crystal, space group, functional, remark, energy of mixing from Ga5AlP5As and Ga5InP5As in the Cm structure [meV/atom]
Ga10AlInP10As2, #1, PBE, doubtful: it includes the strain energy of another functional's geometry, -0.469